Calculated properties

r²SCAN+rVV10 run on a 3-layer stack of InSe in AbbA CaaC AbbA stacking, sites lettered from the bottom, anions in capitals (remark: not checked against measurements) finished: atom-averaged electrostatic potential of layer 2 minus that of layer 1 (counting from the bottom) = 15.1 mV, interlayer charge transfer (electrons moving from layer 1 up to layer 2) = -0.44 ×10¹² cm⁻², atom-averaged electrostatic potential of layer 3 minus that of layer 2 (counting from the bottom) = -15.1 mV, interlayer charge transfer (electrons moving from layer 2 up to layer 3) = 0.44 ×10¹² cm⁻²
ωB97M(2)//PBE0-D3(BJ) run on gas-phase reaction GeMe3(NH2) → GeMe2(NH2) + Me finished: BDE at 298 K = 333.2 kJ/mol
hybrid DFT (HSE06) run on monoclinic HfO2, interstitial Li, total spin moment of 0 μB in the +1 charge state and 1 μB in the 0 charge state (remark: one charge is never the lowest (negative U); the host also self-traps holes; such energies were too low in their lab check) finished: Eem^vert (h⁺ capture, initial q = 0) = 4.44 eV
ωB97M-V//ωB97X-D3(BJ) run on gaseous PtOF, name: fluorooxoplatinum (remark: the doublet is spin-contaminated, so the true gap may differ much; a ground state's spin is unsure) finished: relative electronic energy of the doublet state (quartet = 0) = 0.08 eV
r²SCAN+rVV10 on rev-vdW-DF2 geometries run on (101) surface of α-cristobalite SiO2 with a single-silanol density of 4.9 nm⁻², ordered monolayer of the aminosilane C16H21NSi (O-H* + R-SiMe2(NMe2) → O-SiMe2R* + HNMe2, R = biphenyl-4-yl), 2.45 molecules per square nanometre, with 2 in the computational cell (remark: this kind of calculation missed its lab check; such changes were mostly too negative) finished: WF shift vs. uncoated substrate (flat-band vacuum-level step) = -0.68 eV
a collision-limit estimate on r²SCAN-D4//PBE0-D3(BJ) run on gas-phase reaction Zr(CH2SiMe3)(NMe2)3 → Zr(NMe2)3 + CH2SiMe3 (remark: not checked against measurements) finished: common logarithm of an upper bound on the high-pressure-limit rate constant in s⁻¹ at 200 °C = -12.2, common logarithm of an upper bound on the high-pressure-limit rate constant in s⁻¹ at 300 °C = -6.5, common logarithm of an upper bound on the high-pressure-limit rate constant in s⁻¹ at 400 °C = -2.4
DFT (r2SCAN) run on amorphous In-Zn-O with In:Zn = 1:3, Zn atom (bonded to 4 O; 3.95 Å from the defect) at an O vacancy holding two H (charge 0; as two H on metals; the missing O was bonded to 1 In and 3 Zn; nearest metals Zn at 2.1 Å, Zn at 2.1 Å, Zn at 2.3 Å, In at 2.3 Å and Zn at 3.2 Å) (remark: such values missed their lab check; a learned potential made the glass) finished: C_Q (e²qQ/h) of ⁶⁷Zn = 23.2 MHz, asymmetry parameter η of the electric field gradient tensor = 0.75
HSE06 at r²SCAN's lattice run on corundum (Al2O3), F incorporated on the O sublattice complexed with interstitial H, charge -2, C1 symmetry, local vibrational mode: the highest of 3, an asymmetric Al-H-Al stretch (remark: rough, as the stretch pulls hard on its neighbours) finished: harmonic frequency calculated in the 80-atom host supercell with one k-point = 2493 cm^-1
HSE06 + Boltzmann transport with a constant mean free path run on Hf2Ga in I4/mcm, r2SCAN-optimized geometry (remark: the same calculation in r2SCAN missed its lab check) finished: 1/(e·abs(mean RH)) at 295 K = 2.25 ×10²² cm⁻³, μH(295 K) per nm of mean free path = 2.25 cm² V⁻¹ s⁻¹
LAK on r²SCAN geometries run on amorphous mixed oxide of indium, gallium and zinc in the atomic proportions 1:3:2, O atom (bonded to 1 In, 1 Ga and 1 Zn; 2.51 Å from the defect) at an O vacancy holding two H (charge 0; as two H on metals; the missing O was bonded to 2 In and 1 Ga; nearest metals In at 1.8 Å, Ga at 1.8 Å, In at 2.3 Å, Ga at 3.1 Å and Ga at 3.2 Å) (remark: such values missed their lab check; a learned potential made the glass) finished: C_Q(¹⁷O) = 4.34 MHz
CCSD(T)//PBE0-D3(BJ) run on gas-phase reaction MoOBr4 → MoOBr3 + Br (remark: not checked against measurements) finished: ΔrH(298 K) = 128.0 kJ/mol
HSE06 on r²SCAN geometries run on bare GaP(110), recoil ejection of P from the surface, kick along the outward normal to the P atom, which has 3 P-Ga bonds to the surface and lies 0.01 Å below the highest atom, 1.25 nm² cell at 0 K (remark: not checked against measurements) finished: energy cost of removing a neutral phosphorus atom with all atomic positions fixed = 6.28 eV
r²SCAN+rVV10 run on ZrO2:Ti (Pca2₁, Ti on 6.25% of cation sites), all stresses relaxed to zero, one SQS model Zr30Ti2O64, homogeneous (not domain-wall) switching with polar and spacer layers swapped finished: average displacement of the anions with respect to the cations = 0.559 Å, effective charge per anion over the polarization reversal path = -1.97 e
hybrid DFT (HSE06) run on wurtzite AlN with 8.33% Ca on the cation sublattice and 8.33% O on the anion sublattice, fully relaxed, single Al44Ca4N44O4 SQS (remark: this method missed its lab check) finished: calculated band gap Eg (counting any defect levels) = 4.62 eV
rev-vdW-DF2//r²SCAN+rVV10 run on otherwise H-passivated Si(110) surface, reaction P(SiH3)3(g) → P(SiH3)2* + SiH3* (dissociative adsorption) at two bonded surface atoms (bare Si and bare Si), surface supercell of 1.25 nm² (remark: r2SCAN+rVV10 missed its lab check on barriers) finished: Ea (relative to the adsorbed state) = 0.13 eV, ΔE‡ measured from the infinitely separated reactants = -1.00 eV, reverse barrier height Eb,rev = 1.03 eV
transition-state theory on HSE06-D3(BJ)//r²SCAN+rVV10 run on OH-covered wurtzite CoO(0001) (5.7 bridging OH/nm²) as a model for the native oxide on Co, reaction C6H6N* + H* → aniline at a full inhibitor layer of aniline (bound by aniline + OH* → C6H6N* + H2O; 3.6 per nm²), supercell area of 1.40 nm² (remark: r2SCAN+rVV10 missed its lab check on layers' densities and losses; a lower path may exist) finished: Ea(forward, 250 °C) in the Arrhenius rate law = 0.81 eV, log10 of the forward reaction rate constant in s⁻¹, T = 250 °C = 4.9, log10 of the reverse rate constant in s⁻¹ at 250 °C = 12.7
PBEsol on r²SCAN geometries run on an extra Mg atom in amorphous Ta50Si20N30, relaxed from the largest voids, mean over sites (remark: the same calculation in r2SCAN missed its lab check; a learned potential made the glass; other atoms move most in some hops; single hops understate the barrier to diffusion) finished: migration barrier of the lowest-energy single hop, relative to its starting site = 1.48 eV, formation energy of the saddle-point configuration of the lowest-barrier hop, with μ_Mg = E(bulk Mg) = 2.28 eV
optB88-vdW//rev-vdW-DF2 run on reaction Ir(EtCp)(chd)* → Ir(EtCp)* + chd* on Ir(211) precovered with 1.6 (EtCp) per nm², 1.82 nm² cell, chd: 1,3-cyclohexadiene (remark: the same calculation in rev-vdW-DF2 missed its lab check on clean surfaces' barriers; it binds differently on the clean surface; the clean surface's value is doubtful) finished: change in apparent activation energy relative to the clean surface, both measured from the gas phase = 1.88 eV
optB88-vdW//rev-vdW-DF2 run on reaction Ru(C2H5)Cp(CO)2* → Ru(C2H4)Cp(CO)2* + H* on Ru(0001) precovered with 10.1 O per nm², A = 1.59 nm² (remark: the same calculation in rev-vdW-DF2 missed its lab check on clean surfaces' barriers) finished: activation energy (Ea) relative to the adsorbed reactant state = 0.63 eV
a collision-limit estimate on ωB97M(2)//PBE0-D3(BJ) run on gas-phase reaction FeCl → Fe + Cl (remark: not checked against measurements; a ground state's spin is unsure) finished: common logarithm of an upper bound on the high-pressure-limit rate constant in s⁻¹ at 200 °C = -22.8, common logarithm of an upper bound on the high-pressure-limit rate constant in s⁻¹ at 300 °C = -16.2, common logarithm of an upper bound on the high-pressure-limit rate constant in s⁻¹ at 400 °C = -11.6
DFT (r2SCAN) run on Al_Ni substitutional defect at the (110) twin boundary in MnP-type NiSi, 1 solute atom per 0.68 nm² (remark: not checked against measurements) finished: energy change on moving the solute from a substitutional site in bulk NiSi to the most stable segregation site = -0.66 eV
transition-state theory on optB88-vdW//r²SCAN+rVV10 run on bare TiN(100) slab, reaction [C2F3O2]* + MoO2Cl2 → Cl* + [C2F3O2]MoO2Cl* at a full inhibitor layer of CF3COOH (bound by CF3COOH → C2O2F3* + ½ H2; 5.6 per nm²), 1.78 nm² surface unit cell, gas-phase pressure of 10 Pa (remark: not checked against measurements; from a constrained structure, not a true saddle; with estimated vibrations) finished: Arrhenius activation energy of the reaction from the adsorbed state at 400 °C = 3.54 eV, log10 k_fwd (k_fwd in s⁻¹, adsorbed reactant) at 400 °C = -15.9, log10 of the reactive sticking coefficient at 400 °C = -30.8
DFT (r2SCAN) run on fcc rhodium (211) with a clean, smooth surface, primitive surface mesh finished: relaxation of the surface layer spacing d12 (positive if it expands) = -8.1 %
ωB97M-V//ωB97X-D3(BJ) run on gaseous SiH2=NH, name: silanimine finished: Si 3p contribution to the orbital occupied by the extra electron at the optimized anion geometry = 44 %, N 2p contribution to the orbital occupied by the extra electron at the optimized anion geometry = 31 %, Si 3s contribution to the orbital occupied by the extra electron at the optimized anion geometry = 10 %, H 1s contribution to the orbital occupied by the extra electron at the optimized anion geometry = 7 %, added-electron orbital character not attributable to occupied free-atom shells (geometry-optimized anion) = 7 %, excess-electron orbital RMS radius (optimised anion) = 2.0 Å